zincblende germanium carbide, +2.4% axial strain in the [111] direction by r2SCAN => E_strain 9.293 meV atom⁻¹, uniaxial normal stress (compression negative) 10.24 GPa
TiSnS4 (Imma), -3% biaxial strain in the (001) plane by PBEsol => E_strain 9.869 meV atom⁻¹, ⟨σ∥⟩ (tension positive) -2.593 GPa
InAlPAs (R3m), +2.25% shear strain between [1-100] and [0001] by GFN1-xTB (tight binding) => E_strain 0.675 meV atom⁻¹, shear stress 0.412 GPa
ZrSn3S8 (R-3m, rhombohedral), +1.6% strain along [0001], no Poisson relaxation by PET-OMat-S (machine-learned potential) => E_strain 1.387 meV atom⁻¹, uniaxial normal stress (compression negative) 1.132 GPa
BaSrZr2O6 (Amm2), +3% shear strain between [010] and [001] by SevenNet-l3i5+D3(BJ) (machine-learned potential) => E_strain 2.781 meV atom⁻¹, shear stress 2.277 GPa
W3MoS3Se5 (P3m1, trigonal), -1% axial strain in the [11-20] direction by SevenNet-l3i5+D3(BJ) (machine-learned potential) => E_strain 0.800 meV atom⁻¹, uniaxial normal stress (compression negative) -1.338 GPa
lithium indium telluride (R3m, rhombohedral), under biaxial strain of +2% in the (0001) plane, other dimensions fixed by optB88-vdW (remark: doubtful: it includes the strain energy of another functional's geometry) => E_strain -3.704 meV atom⁻¹
high quartz (silica), (10-10) in-plane biaxial strain of -3% by PBE => E_strain 15.98 meV atom⁻¹, ⟨σ∥⟩ (tension positive) -6.150 GPa
Pb4S3Se (R-3m, rhombohedral), -1.6% axial strain in the [0001] direction by PBE => E_strain 1.133 meV atom⁻¹, uniaxial normal stress (compression negative) -0.802 GPa
Cu2InAlSe4 (I-4, tetragonal), -3% axial strain in the [100] direction by PET-OMat-S (machine-learned potential) => E_strain 2.564 meV atom⁻¹, uniaxial normal stress (compression negative) -1.127 GPa
Ta5Cr3Al2C6 (P3m1), +1.5% biaxial strain in the (0001) plane by PET-OMat-S (machine-learned potential) => E_strain 6.192 meV atom⁻¹, ⟨σ∥⟩ (tension positive) 5.555 GPa
kochkarite (PbBi4Te7), (0001) in-plane biaxial strain of -0.75% by GFN1-xTB (tight binding) => E_strain 0.514 meV atom⁻¹, ⟨σ∥⟩ (tension positive) -0.367 GPa
NaAgCl2 (P-3m1, trigonal), (0001) in-plane biaxial strain of -2.25% by PBEsol => E_strain 2.965 meV atom⁻¹, ⟨σ∥⟩ (tension positive) -0.926 GPa
β-NaFeO2-type zinc germanium nitride, -1.5% axial strain in the [010] direction by CHGNet 0.3.0 (machine-learned potential) => E_strain 1.063 meV atom⁻¹, uniaxial normal stress (compression negative) -1.984 GPa
CdHgSeTe (P3m1, trigonal), (0001) in-plane biaxial strain of -3% by r2SCAN => E_strain 13.88 meV atom⁻¹, ⟨σ∥⟩ (tension positive) -2.338 GPa
BaPbLaPO6 (F-43m, cubic), (001) in-plane biaxial strain of +3% by CHGNet 0.3.0 (machine-learned potential) => E_strain 16.71 meV atom⁻¹, ⟨σ∥⟩ (tension positive) 6.065 GPa